Relaxed structures from a DFT study of As on N's site next to Fe on Ga's site in GaN (P63mc)

They can include metastable forms, forms that only their symmetry keeps from distorting, and reference structures, such as a clean host or a free molecule. Many lattices were held, and may come from another functional. Learned potentials proposed many of the starting structures, and made any amorphous part.

A supercell with the defect (1 As, 1 Fe, 77 Ga and 77 N atoms, charge +2, net moment 5 μB), relaxed in HSE06:
156
Lattice="11.1438 -2.7574 5.1846 -1.592 -8.2721 10.3692 6.3679 -5.5148 -10.3692" pbc="T T T"
N 7.958 -6.432 -8.394
Ga 6.353 -7.359 -7.794
N 6.352 -7.36 -5.842
N 9.573 -7.371 -5.837
N 12.736 -7.352 -5.813
N 4.754 -4.605 -5.836
Ga 7.963 -6.511 -5.262
Ga 6.374 -9.189 -5.186
Ga 4.77 -6.439 -5.188
Ga 11.147 -6.438 -5.18
N 7.959 -6.51 -3.282
N 6.306 -3.643 -3.267
N 6.363 -9.206 -3.234
N 9.556 -9.212 -3.234
N 12.736 -9.194 -3.237
N 15.91 -9.197 -3.242
N 4.778 -6.433 -3.23
N 11.138 -6.435 -3.225
Fe 7.955 -4.603 -3.238
N 3.168 -3.672 -3.232
Ga 4.77 -10.113 -2.588
Ga 7.958 -10.117 -2.591
Ga 11.153 -10.123 -2.598
Ga 14.323 -10.114 -2.593
Ga 6.348 -7.379 -2.599
Ga 9.569 -7.386 -2.596
Ga 12.737 -7.361 -2.594
Ga 15.903 -7.365 -2.607
Ga 4.745 -4.602 -2.605
As 7.958 -4.602 -0.922
N 6.359 -12.87 -0.627
N 4.753 -10.14 -0.636
N 7.954 -10.118 -0.634
N 11.171 -10.138 -0.647
N 14.33 -10.108 -0.641
N 3.185 -7.351 -0.639
N 6.328 -7.423 -0.644
N 9.599 -7.444 -0.643
N 12.732 -7.355 -0.64
N 4.735 -4.593 -0.644
N 11.189 -4.6 -0.64
N 3.172 -1.832 -0.631
Ga 4.765 -11.965 0.016
Ga 11.155 -11.958 -0.001
Ga 7.943 -11.944 0.011
Ga 14.329 -11.939 0.001
Ga 6.338 -9.254 0.003
Ga 9.585 -9.267 0.002
Ga 12.741 -9.197 -0.002
Ga 11.146 -6.455 0.01
Ga 4.771 -6.445 0.01
Ga 14.314 -6.436 -0.002
Ga 3.121 -3.668 0.005
Ga 1.578 -0.913 0.013
Ga 7.973 -6.74 0.059
Ga 6.112 -3.477 0.083
N 3.186 -9.188 1.95
N 3.18 -3.68 1.949
N 9.549 -14.702 1.953
N 4.774 -11.955 1.978
N 7.953 -11.951 1.977
N 11.147 -11.953 1.952
N 14.329 -11.949 1.954
N 6.366 -9.196 1.952
N 9.558 -9.202 1.953
N 12.736 -9.194 1.952
N 7.959 -6.461 1.962
N 1.594 -6.432 1.953
N 4.778 -6.434 1.955
N 11.136 -6.434 1.956
N 6.348 -3.659 1.968
N 9.57 -3.662 1.974
Ga 6.365 -12.87 2.601
Ga 9.561 -12.865 2.586
Ga 12.739 -12.86 2.595
Ga 4.77 -10.104 2.582
Ga 7.961 -10.102 2.584
Ga 11.151 -10.118 2.595
Ga 14.323 -10.113 2.592
Ga 3.179 -7.353 2.591
Ga 6.349 -7.368 2.61
Ga 9.567 -7.372 2.609
Ga 12.728 -7.362 2.587
Ga 1.585 -4.598 2.594
Ga 4.755 -4.61 2.611
Ga 7.954 -4.604 2.567
Ga 11.166 -4.613 2.619
Ga 3.19 -1.845 2.582
Ga 6.367 -1.809 2.62
N 9.572 -12.876 4.541
N 12.738 -12.869 4.546
N 1.612 -10.115 4.543
N 4.776 -10.089 4.537
N 7.966 -10.09 4.54
N 11.145 -10.113 4.547
N 9.548 -7.353 4.549
N 12.716 -7.36 4.539
N 3.185 -7.347 4.543
N 1.593 -4.592 4.544
N 4.78 -4.603 4.549
N 7.954 -4.601 4.515
N 14.318 -15.631 4.561
N 6.369 -12.867 4.626
N 6.366 -7.357 4.551
N 11.14 -4.598 4.557
Ga 4.709 -11.913 5.11
Ga 8.023 -11.913 5.114
Ga 12.732 -14.701 5.193
Ga 11.161 -11.946 5.186
Ga 14.324 -11.949 5.183
Ga 3.188 -9.174 5.187
Ga 6.372 -9.187 5.189
Ga 9.566 -9.184 5.187
Ga 12.735 -9.196 5.186
Ga 1.602 -6.425 5.187
Ga 4.777 -6.439 5.19
Ga 7.956 -6.433 5.18
Ga 11.133 -6.437 5.189
Ga 3.19 -3.693 5.186
Ga 6.37 -3.68 5.181
Ga 9.538 -3.685 5.178
N 12.729 -14.705 7.141
N 8.016 -11.918 7.116
N 11.156 -11.946 7.14
N 3.172 -9.179 7.138
N 6.369 -9.197 7.144
N 9.562 -9.182 7.138
N 1.585 -6.435 7.138
N 4.777 -6.444 7.138
N 7.958 -6.434 7.131
N 11.146 -6.435 7.134
Ga 9.583 -12.876 7.767
Ga 12.746 -12.869 7.772
Ga 1.591 -10.109 7.782
Ga 4.764 -10.077 7.774
Ga 7.972 -10.08 7.772
Ga 11.15 -10.107 7.775
Ga 0 -7.35 7.788
Ga 3.177 -7.34 7.777
Ga 6.37 -7.349 7.776
Ga 9.552 -7.342 7.77
N 11.149 -10.106 9.733
N 4.73 -10.013 9.727
N 7.996 -10.035 9.729
N 6.377 -7.352 9.729
N 3.168 -7.316 9.731
N 9.559 -7.324 9.722
Ga 11.211 -11.934 10.381
Ga 6.367 -9.166 10.383
Ga 3.134 -9.121 10.374
Ga 9.6 -9.125 10.379
Ga 8.245 -11.755 10.473
N 11.142 -11.947 12.327
N 6.368 -9.191 12.329
N 9.552 -9.193 12.326
Ga 7.957 -10.08 12.994

A supercell with the defect (1 As, 1 Fe, 77 Ga and 77 N atoms, charge +2, net moment 3 μB), relaxed in HSE06:
156
Lattice="11.1438 -2.7574 5.1846 -1.592 -8.2721 10.3692 6.3679 -5.5148 -10.3692" pbc="T T T"
N 7.957 -6.432 -8.398
Ga 6.354 -7.358 -7.793
N 6.355 -7.358 -5.839
N 9.571 -7.369 -5.835
N 12.735 -7.35 -5.812
N 4.759 -4.603 -5.834
Ga 7.964 -6.5 -5.26
Ga 6.375 -9.188 -5.187
Ga 4.772 -6.436 -5.188
Ga 11.146 -6.437 -5.18
N 7.965 -6.507 -3.276
N 6.317 -3.638 -3.269
N 6.364 -9.204 -3.234
N 9.557 -9.213 -3.234
N 12.737 -9.193 -3.237
N 15.911 -9.196 -3.24
N 4.782 -6.43 -3.229
N 11.139 -6.435 -3.225
Fe 7.95 -4.609 -3.168
N 3.172 -3.671 -3.233
Ga 4.77 -10.112 -2.589
Ga 7.959 -10.117 -2.592
Ga 11.155 -10.124 -2.598
Ga 14.324 -10.113 -2.593
Ga 6.349 -7.379 -2.599
Ga 9.574 -7.39 -2.595
Ga 12.739 -7.361 -2.593
Ga 15.905 -7.363 -2.606
Ga 4.749 -4.599 -2.601
As 7.946 -4.608 -0.893
N 6.358 -12.869 -0.629
N 4.754 -10.137 -0.638
N 7.955 -10.117 -0.634
N 11.174 -10.14 -0.646
N 14.332 -10.107 -0.64
N 6.332 -7.418 -0.645
N 9.605 -7.449 -0.643
N 12.735 -7.355 -0.639
N 3.187 -7.35 -0.639
N 4.726 -4.59 -0.645
N 11.195 -4.599 -0.641
N 3.17 -1.83 -0.632
Ga 4.765 -11.964 0.014
Ga 11.156 -11.96 -0.001
Ga 7.943 -11.944 0.009
Ga 14.329 -11.938 0.001
Ga 6.339 -9.254 0.002
Ga 9.589 -9.272 0.003
Ga 12.743 -9.196 -0.001
Ga 11.15 -6.454 0.01
Ga 4.772 -6.44 0.01
Ga 14.318 -6.435 -0.003
Ga 3.118 -3.666 0.004
Ga 1.578 -0.912 0.012
Ga 7.983 -6.754 0.068
Ga 6.105 -3.476 0.083
N 3.184 -9.187 1.949
N 3.179 -3.679 1.949
N 9.548 -14.7 1.954
N 4.773 -11.953 1.974
N 7.954 -11.95 1.973
N 11.147 -11.952 1.952
N 14.33 -11.947 1.954
N 6.366 -9.195 1.951
N 9.559 -9.202 1.954
N 12.737 -9.193 1.952
N 7.961 -6.464 1.966
N 1.593 -6.432 1.952
N 4.779 -6.433 1.955
N 11.138 -6.434 1.956
N 6.347 -3.658 1.971
N 9.57 -3.664 1.974
Ga 6.364 -12.869 2.596
Ga 9.559 -12.864 2.586
Ga 12.739 -12.859 2.595
Ga 4.769 -10.104 2.581
Ga 7.961 -10.103 2.584
Ga 11.152 -10.118 2.596
Ga 14.326 -10.111 2.592
Ga 3.179 -7.352 2.591
Ga 6.348 -7.367 2.611
Ga 9.57 -7.373 2.613
Ga 12.731 -7.361 2.588
Ga 1.585 -4.598 2.594
Ga 4.754 -4.608 2.612
Ga 7.952 -4.604 2.569
Ga 11.166 -4.613 2.62
Ga 3.189 -1.844 2.582
Ga 6.366 -1.808 2.62
N 9.569 -12.874 4.543
N 12.738 -12.868 4.546
N 1.615 -10.114 4.541
N 4.778 -10.089 4.535
N 7.965 -10.092 4.54
N 11.146 -10.113 4.548
N 12.713 -7.359 4.538
N 3.185 -7.346 4.542
N 1.593 -4.592 4.544
N 4.779 -4.602 4.55
N 7.954 -4.6 4.517
N 14.318 -15.63 4.56
N 6.368 -12.868 4.606
N 6.365 -7.356 4.552
N 9.548 -7.353 4.551
N 11.139 -4.598 4.557
Ga 4.721 -11.915 5.109
Ga 8.01 -11.919 5.112
Ga 12.732 -14.7 5.193
Ga 11.158 -11.946 5.184
Ga 14.323 -11.947 5.182
Ga 3.19 -9.174 5.184
Ga 6.372 -9.187 5.188
Ga 9.564 -9.186 5.186
Ga 12.736 -9.195 5.185
Ga 1.602 -6.425 5.186
Ga 4.776 -6.437 5.19
Ga 7.955 -6.432 5.181
Ga 11.132 -6.436 5.19
Ga 3.19 -3.691 5.186
Ga 6.37 -3.679 5.181
Ga 9.538 -3.684 5.179
N 12.73 -14.704 7.141
N 8.001 -11.923 7.112
N 11.151 -11.946 7.139
N 3.172 -9.178 7.136
N 6.369 -9.195 7.144
N 9.559 -9.185 7.138
N 1.584 -6.434 7.137
N 4.777 -6.443 7.138
N 7.958 -6.433 7.132
N 11.144 -6.435 7.135
Ga 9.58 -12.878 7.77
Ga 12.744 -12.868 7.771
Ga 1.591 -10.107 7.781
Ga 4.763 -10.072 7.775
Ga 7.969 -10.079 7.773
Ga 11.15 -10.106 7.775
Ga 0 -7.35 7.786
Ga 3.176 -7.339 7.777
Ga 6.37 -7.347 7.777
Ga 9.551 -7.342 7.77
N 11.15 -10.105 9.732
N 4.727 -10.009 9.727
N 7.994 -10.042 9.728
N 6.379 -7.353 9.729
N 3.167 -7.313 9.73
N 9.559 -7.324 9.723
Ga 11.214 -11.935 10.378
Ga 6.365 -9.168 10.384
Ga 3.133 -9.119 10.374
Ga 9.6 -9.126 10.377
Ga 8.254 -11.761 10.475
N 11.142 -11.947 12.325
N 6.368 -9.191 12.33
N 9.551 -9.193 12.325
Ga 7.956 -10.08 12.994
